Relaxed structures from a DFT study of these cases:
- atomic N on the Si/Ti-terminated Ti5Si3(0001) surface; 2.1 N atoms/nm²
- subsurface interstitial N under the Si/Ti-terminated Ti5Si3(0001) surface; 2.1 N atoms/nm²
- inward diffusion of N at the Si/Ti-terminated Ti5Si3(0001) surface; 2.1 N atoms/nm²
- outward diffusion of N at the Si/Ti-terminated Ti5Si3(0001) surface; 2.1 N atoms/nm²
- the transition state for diffusion of N into the Si/Ti-terminated Ti5Si3(0001) surface; 2.1 N atoms/nm²

They can include metastable forms, forms that only their symmetry keeps from distorting, and reference structures, such as a clean host or a free molecule. Many lattices were held, and may come from another functional. Learned potentials proposed many of the starting structures, and made any amorphous part.

A slab (1 N, 18 Si and 28 Ti atoms), relaxed in rev-vdW-DF2 with the first 16 atoms held:
47
Lattice="7.4436 0 0 -3.7218 6.4463 0 0 0 26.3" pbc="T T F"
Si 2.915 0 5.5
Ti 5.585 0 5.5
Ti 0.929 1.609 5.5
Si -1.458 2.524 5.5
Si 2.264 3.922 5.5
Ti -2.793 4.837 5.5
Ti 3.722 2.149 6.776
Ti 0 4.298 6.776
Ti 1.858 0 8.052
Si 4.529 0 8.052
Ti -0.929 1.609 8.052
Si 1.458 2.524 8.052
Si -2.264 3.922 8.052
Ti 2.793 4.837 8.052
Ti 3.722 2.149 9.328
Ti 0 4.298 9.328
Si 2.923 0 10.602
Ti 5.597 0 10.608
Ti 0.924 1.599 10.608
Si -1.461 2.531 10.602
Si 2.26 3.915 10.602
Ti -2.798 4.847 10.608
Ti 3.722 2.149 11.877
Ti 0 4.297 11.877
Ti 1.85 0 13.146
Ti -0.924 1.601 13.146
Ti 2.798 4.845 13.146
Si 4.523 0 13.156
Si 1.461 2.529 13.156
Si -2.261 3.916 13.156
Ti 3.723 2.148 14.442
Ti 0 4.297 14.442
Ti 5.601 0 15.661
Ti 0.922 1.596 15.662
Ti -2.799 4.849 15.661
Si 2.943 -0.001 15.752
Si -1.471 2.548 15.752
Si 2.251 3.898 15.75
Ti 3.722 2.149 17.108
Ti 0.001 4.297 17.108
Si 4.459 0 18.139
Si 1.493 2.584 18.141
Si -2.227 3.859 18.139
Ti 1.71 0.001 18.19
Ti -0.853 1.48 18.19
Ti 2.867 4.966 18.189
N -3.72 6.443 19.021

A slab (1 N, 18 Si and 28 Ti atoms), relaxed in rev-vdW-DF2 with the first 16 atoms held:
47
Lattice="7.4436 0 0 -3.7218 6.4463 0 0 0 26.3" pbc="T T F"
Si 2.915 0 5.5
Ti 5.585 0 5.5
Ti 0.929 1.609 5.5
Si -1.458 2.524 5.5
Si 2.264 3.922 5.5
Ti -2.793 4.837 5.5
Ti 3.722 2.149 6.776
Ti 0 4.298 6.776
Ti 1.858 0 8.052
Si 4.529 0 8.052
Ti -0.929 1.609 8.052
Si 1.458 2.524 8.052
Si -2.264 3.922 8.052
Ti 2.793 4.837 8.052
Ti 3.722 2.149 9.328
Ti 0 4.298 9.328
Si 2.928 0 10.618
Ti 0.924 1.592 10.584
Si -1.46 2.529 10.582
Si 2.258 3.911 10.618
Ti -2.798 4.847 10.628
Ti 1.881 6.442 10.584
Ti 3.746 2.161 11.881
Ti -0.023 4.283 11.881
Ti -0.922 1.596 13.109
Si 1.472 2.517 13.107
Si 0.806 6.43 13.107
Ti 2.805 4.833 13.168
Ti -1.866 6.433 13.168
Si -2.256 3.908 13.254
Ti 3.726 2.097 14.453
Ti 0.042 4.268 14.453
Ti 0.972 1.528 15.555
Ti 1.913 6.369 15.555
Si -1.436 2.486 15.658
Si 2.258 3.824 15.783
Si -0.719 6.403 15.783
Ti -2.838 4.916 16.003
Ti 3.891 2.175 17.173
Ti -0.108 4.164 17.173
Ti -0.511 0.885 17.783
Si 1.439 2.355 18.144
Si 0.963 6.377 18.144
N -3.249 5.626 18.235
Ti 2.199 0.013 18.252
Ti 2.61 4.548 18.253
Si -2.31 4.001 18.483

A slab (1 N, 18 Si and 28 Ti atoms), relaxed in rev-vdW-DF2 with the first 16 atoms held:
47
Lattice="7.4436 0 0 -3.7218 6.4463 0 0 0 26.3" pbc="T T F"
Si 2.915 0 5.5
Ti 5.585 0 5.5
Ti 0.929 1.609 5.5
Si -1.458 2.524 5.5
Si 2.264 3.922 5.5
Ti -2.793 4.837 5.5
Ti 3.722 2.149 6.776
Ti 0 4.298 6.776
Ti 1.858 0 8.052
Si 4.529 0 8.052
Ti -0.929 1.609 8.052
Si 1.458 2.524 8.052
Si -2.264 3.922 8.052
Ti 2.793 4.837 8.052
Ti 3.722 2.149 9.328
Ti 0 4.298 9.328
Ti 0.921 1.596 10.601
Si 5.984 2.527 10.619
Si 2.262 3.918 10.617
Ti 4.643 4.849 10.598
Si -0.803 6.445 10.619
Ti 1.877 6.446 10.599
Ti 3.721 2.148 11.861
Ti -0.001 4.296 11.861
Si 1.492 2.584 13.136
Si 5.213 3.86 13.131
Si 0.736 6.445 13.131
Ti 6.56 1.528 13.198
Ti 2.838 4.915 13.197
Ti -1.957 6.445 13.198
Ti 3.721 2.147 14.42
Ti -0.002 4.296 14.42
N 3.72 6.443 14.425
Ti 0.872 1.51 15.642
Ti 4.594 4.93 15.64
Ti 1.972 6.444 15.64
Si 5.937 2.602 15.709
Si 2.216 3.838 15.708
Si -0.715 6.443 15.709
Ti 3.715 2.146 17.146
Ti 0 4.29 17.146
Ti 6.5 1.625 18.067
Ti 2.778 4.811 18.073
Ti -1.843 6.442 18.066
Si 1.431 2.479 18.24
Si 5.153 3.959 18.225
Si 0.852 6.442 18.224

A slab (1 N, 18 Si and 28 Ti atoms), relaxed in rev-vdW-DF2 with the first 16 atoms held:
47
Lattice="7.4436 0 0 -3.7218 6.4463 0 0 0 26.3" pbc="T T F"
Si 2.915 0 5.5
Ti 5.585 0 5.5
Ti 0.929 1.609 5.5
Si -1.458 2.524 5.5
Si 2.264 3.922 5.5
Ti -2.793 4.837 5.5
Ti 3.722 2.149 6.776
Ti 0 4.298 6.776
Ti 1.858 0 8.052
Si 4.529 0 8.052
Ti -0.929 1.609 8.052
Si 1.458 2.524 8.052
Si -2.264 3.922 8.052
Ti 2.793 4.837 8.052
Ti 3.722 2.149 9.328
Ti 0 4.298 9.328
Si 2.922 0 10.604
Ti 5.599 0 10.602
Ti 0.923 1.598 10.604
Si -1.461 2.531 10.604
Si 2.261 3.916 10.601
Ti -2.799 4.849 10.601
Ti 3.721 2.15 11.873
Ti 0.001 4.297 11.873
Ti 1.854 0 13.158
Si 4.527 0 13.16
Ti -0.926 1.605 13.158
Si 1.459 2.526 13.167
Si -2.263 3.921 13.16
Ti 2.795 4.842 13.155
Ti 3.725 2.148 14.418
Ti -0.002 4.3 14.418
Si 3.011 0.001 15.711
Ti 5.672 0.001 15.69
Ti 0.888 1.537 15.696
Si -1.505 2.608 15.711
Si 2.218 3.842 15.703
Ti -2.835 4.913 15.69
N 0 0 16.934
Ti 3.718 2.15 17.145
Ti 0.004 4.295 17.145
Ti 1.758 0 18.035
Ti -0.879 1.522 18.035
Ti 2.843 4.924 18.034
Si 4.494 0 18.285
Si 1.474 2.552 18.296
Si -2.247 3.892 18.285
